DSH predicts that Hf2ZrS4Se2 (Cm) has a theoretical band gap of 1.8 eV.
HSE12s predicts that Cd5Ag (P4/mmm) has a theoretical band gap of 0.0 eV.
r²SCAN predicts that Mn2InB2 (No. 65) has a theoretical band gap of 0.0 eV.
rVV10 gives TlCdFCl2 (No. 11) a theoretical band gap of 3.2 eV.
r²SCAN predicts that LaCo2Si2 (No. 139) (keeping the LaOs2Si2 lattice) has a theoretical band gap of 0.0 eV.
HSE gives cristobalite-type AlPO4 (No. 82) a theoretical band gap of 7.5 eV. In experiments on AlPO4 (phase not stated), the optical gap is 8.1 eV.
B3LYP predicts that Ca2SnSe3 (No. 71) has a theoretical band gap of 2.2 eV.
GGA-PBEsol predicts that chalcopyrite CuAlS2 (at 4 GPa) has a theoretical band gap of 1.9 eV. Measurements on CuAlS2 (chalcopyrite, I-42d) at ambient pressure find a band gap of 3.49 eV (direct).